Simulation summary

At the HSE06 on r²SCAN geometries level, an O atom (neighbours Ga at 1.85 Å (which has 4 O), In at 2.06 Å (5 O), In at 2.26 Å (5 O); 3.21 Å from the defect) at an O vacancy (charge 0; the missing O was bonded to 3 In and 1 Zn; nearest metals Zn at 1.7 Å, In at 1.8 Å, In at 2.6 Å, In at 3.1 Å and In at 3.3 Å) in a-InGaZnO4 cooled at a rate of 3 × 10¹² K/s (remark: such values missed their lab check; a learned potential made the glass) shows a ¹⁷O quadrupole coupling C_Q (eQV_zz/h) of 5.31 MHz and an EFG asymmetry parameter η of 0.32.